Computed values

Compound	Space group	Method	Bulk modulus K [GPa]
Li2NbO3	Immm, #71	r2SCAN	149
In2AlMoO6	R3, #146	r2SCAN+U	196